Computed values

## •Si≡Si_2O centre near the interface of Si(001)/SiO2/La:HfO2, 0.4 Å into the Si from interface 4, the lower (001) face of Si against SiO2, Fermi level at the VBM of Si, against H2 molecules
r²SCAN results
remark: one site in one model; not checked against measurements
defect formation energy with the hydrogen-passivated site as the starting structure, charge +1: 1.34 eV
defect formation energy with the hydrogen-passivated site as the starting structure, charge 0: 1.33 eV
defect formation energy with the hydrogen-passivated site as the starting structure, charge -1: 2.22 eV

## a C dangling bond (backed by three Si) near the interface of SiO2 on the polar faces of 4H-SiC (model 4), 0.9 Å into the 4H-SiC from interface 2, the C face, (000-1), of 4H-SiC against SiO2, Fermi level at the VBM of 4H-SiC, against H2 molecules
r²SCAN results
remark: one site in one model; not checked against measurements
defect formation energy with the hydrogen-passivated site as the starting structure, charge 0: 2.08 eV
defect formation energy with the hydrogen-passivated site as the starting structure, charge -1: 3.23 eV

## Ga dangling-bond centre with two As and one O neighbours near the interface of Al2O3 and cation-terminated In0.5Ga0.5As(001), 0.3 Å into the In0.5Ga0.5As from interface 2, the lower cation-terminated (001) face of In0.5Ga0.5As against Al2O3, Fermi level at the VBM of In0.5Ga0.5As, against H2 molecules
HISS results
remark: one site in one model; not checked against measurements
defect formation energy with the hydrogen-passivated site as the starting structure, charge +1: -0.51 eV
defect formation energy with the hydrogen-passivated site as the starting structure, charge 0: 0.88 eV

## SiO2/Si(110) (model 2), Si dangling bond (backed by three Si, a centre of the Pb family) near the interface, 2.2 Å into the Si from interface 2, Fermi level at the VBM of Si, against H2 molecules
HISS results
remark: one site in one model; not checked against measurements
defect formation energy with the hydrogen-passivated site as the starting structure, charge +1: 0.91 eV
defect formation energy with the hydrogen-passivated site as the starting structure, charge 0: 1.23 eV
defect formation energy with the hydrogen-passivated site as the starting structure, charge -1: 2.40 eV

## O dangling bond on an O with a single Al neighbor near the interface of amorphous Al2O3 on single-layer WSe2, 1.0 Å into the amorphous Al2O3 from interface 2, Fermi level at the VBM of monolayer WSe2, against H2 molecules
HISS results
remark: one site in one model; a nearby site is lower; a lower state of another sort isn't counted; the defect moves or rebonds away from this site; not checked against measurements
defect formation energy with the hydrogen-passivated site as the starting structure, charge -1: 2.68 eV

## Ge dangling bond back-bonded to three Si atoms near the SiO2/relaxed Si0.75Ge0.25(001) interface, 0.6 Å into the Si0.75Ge0.25 from interface 2, Fermi level at the VBM of Si0.75Ge0.25, against H2 molecules
r²SCAN results
remark: one site in one model; not checked against measurements
defect formation energy with the hydrogen-passivated site as the starting structure, charge +1: 1.27 eV
defect formation energy with the hydrogen-passivated site as the starting structure, charge 0: 0.83 eV
defect formation energy with the hydrogen-passivated site as the starting structure, charge -1: 1.29 eV